DFT results

According to r²SCAN, ScPtBi (F-43m) has a magnetic moment per atom of 0.00 Bohr magnetons per atom.